With HISS, we obtain for an As vacancy near the interface of Al2O3 on As-terminated GaAs(001) (3.6 Å into the GaAs from interface 1, the upper As-terminated (001) face of GaAs against Al2O3, at a site bonded to 4 Ga) (remark: one site in one model; shallow levels aren't counted; includes a wider rearrangement of the stack; the defect moves or rebonds away from this site) a stable charge with the Fermi level at the VBM of GaAs of 3 e and a stable charge with the Fermi level at the CBM of GaAs of -3 e.